DFT results

single Ni atom on suspended 1H-MoS₂ monolayer with a nearest opposite-face pair of S vacancies at 4% biaxial tension | HSE06+rVV10 on r²SCAN+rVV10 geometries (remark: not checked against measurements; assumes that the spin changes freely; leaving the opening costs more) | E_b for penetration through the sheet, from the landing site: 0.31 eV